Simulation summary

| compound | case | theory | remark | C_Q(¹¹⁵In) [MHz] | quadrupolar asymmetry |
|---|---|---|---|---|---|
| amorphous InGaZnO4 of low density (4.75 g/cm³) | In atom (bonded to 5 O; 2.72 Å from the defect) at interstitial H (charge +1; as a hydroxyl; nearest metals Ga at 2.4 Å, In at 2.7 Å, Zn at 2.9 Å, In at 2.9 Å and Zn at 3.2 Å) | r2SCAN meta-GGA | such values missed their lab check, which had only other elements; a learned potential made the glass | -210 | 0.73 |